DFT results

We ran HSE06 hybrid DFT on H interstitial near the nitrided SiO₂/4H-SiC interface on the polar faces (Si-face 4H-SiC(0001) with nitrided SiO₂, in the amorphous SiO₂ 1.1 Å from interface 1, coordinated to 1 C at charge +2 and 1 Si at charge -1) (remark: one site in one model; this method missed its lab check) and found that its 0/-1 CTL referenced to the VBM of amorphous SiO₂ is 4.71 eV and its EC − Et (0/-1, a-SiO₂) is 2.76 eV.